crystal  space group  system  method  remark  result
RhPt3In(001) slab  No. 63  thickness t = 7.9 Å  hybrid DFT (HSE06)  -  near-Fermi-level density of states (DOS, window half-width ≈ 0.2 eV) 0.547 states/eV per atom
SrPtZn  No. 62  -  SevenNet-l3i5 (machine-learned potential)  -  lowest Γ-point phonon frequency excluding acoustic modes (imaginary reported as negative) 45.33 1/cm
Li3YAs2  P-3m1  (10-10) surface, 10.9 Å film  DFT (r2SCAN)  -  ionisation energy 4.01 eV
CaCoMnGe2(100) slab  No. 119  thickness t = 3.9 Å  DFT (PBEsol)  -  ⟨dNN⟩ 2.471 Å; slab thickness d between the centres of the outermost atoms 3.101 Å; shortest interatomic distance 2.312 Å
Mg2Pt9Ga  No. 123  neutral V_Mg defect, vs. pure elements, 24 atoms/cell  DFT (r2SCAN)  -  ΔEf 3.44 eV
MoGeSi  P4/mmm  -  DFT (r2SCAN)  -  volume 14.2 Å^3/atom
CrCo4Rh4  Cm  -  DFT (r2SCAN)  doubtful: the cells may be in different spin or electronic states, so their differences needn't come from the stated change  heat of formation 0.08 eV atom⁻¹
TaNbMo2C2  P3m1  neutral C vacancy (next to 3 Mo and 3 Nb), 24-atom cell, from the pure elements  MS-B86bl  doubtful: it includes the strain energy of another functional's geometry  ΔEf 2.31 eV
Ti6VMoC4  No. 160  neutral Vac_C defect (next to 6 Ti), vs. pure elements, 24 atoms/cell  DFT (r2SCAN)  -  ΔEf 2.87 eV
Co3PdNi  R3m  Fe substituting for Co (next to 9 Co and 3 Ni), 8.33% Fe  DFT (r2SCAN)  doubtful: differences from other cells or methods may come from unequal k-meshes, smearings or other settings  net spin magnetisation per cell 27.15 μB
In3Ga3Al2P8  P222  Zn substituting for Al, 1 in 4  DFT-LDA  doubtful: it includes the strain energy of another functional's geometry  substitution energy 1.36 eV
CaF2  P-62m  neutral Ca vacancy (site 1 of 2), 27-atom cell  WC  -  net spin magnetisation per cell 2 μB; maximum spin magnetic moment on a single atom 0.265 μB